DFT results

| Compound | Symmetry | Case | Method | Result |
|---|---|---|---|---|
| Rb₃CrH₆ | Fm3̄m | (110) facet, 9.3 Å film | r2SCAN+rVV10 | net magnetization 0.30 μB per atom |
| Si7CGe6 | R3 | B substituting for Si (site 3 of 3), 1 in 14 | PET-OMAD-S+D3(BJ) (machine-learned potential) | substitution energy 0.37 eV |
| AuCu2Zn | Pmm2 | Ga substituting for Zn, 1 in 8 | HSE06 hybrid DFT | substitution energy 0.05 eV |
| ZrNb2CN2 | P-3m1 | Pb substituting for Zr, 1 in 4 | mBEEF | electronic DOS in a window of about ±0.4 eV centered on the Fermi energy 0.339 states/eV per atom |
| PbCd3Se2TeS | Fmm2 | - | HSE06 hybrid DFT | density ρ 5.597 g/cm3; average nearest-neighbor distance 2.667 Å; cell parameter a 8.827 Å; b lattice parameter 8.920 Å; c 25.98 Å; average distance d_avg from Te to the 4 nearest atoms 2.903 Å |
| InSb₂S₄F | - | 2D sheet | HISS | ionisation energy 6.68 eV |
| V₈Mo | I4/mmm | (101) facet, 5.6 Å film | r2SCAN meta-GGA | work function Φ 3.85 eV |
| Ni₁₂P₅ | P1̄ | - | r2SCAN meta-GGA | cell parameter a 5.033 Å; b lattice parameter 6.536 Å; c 6.536 Å |
| Ca5InGa2 | Fmmm | neutral Ca-on-In antisite, 32-atom cell | BEEF-vdW | electronic DOS in a window of about ±0.4 eV centered on the Fermi energy 0.875 states/eV per atom |
| TaTiSi | P4/mbm | - | DFT (PBEsol) | electronic DOS in a window of about ±0.4 eV centered on the Fermi energy 0.615 states/eV per atom; shear modulus (VRH average) 127.7 GPa; Hill Young's modulus E_H 312.4 GPa; C11 325.6 GPa; C12 134.2 GPa; C13 108.6 GPa |
| MgCd₂Hg₂S₅ | Imm2 | (100) facet, 4.1 Å film | r2SCAN meta-GGA | EA 4.02 eV |
| CuIn₂ | I4₁/acd | neutral copper monovacancy, 24-atom cell, In-rich | DFT (PBEsol) | energy of formation 0.29 eV |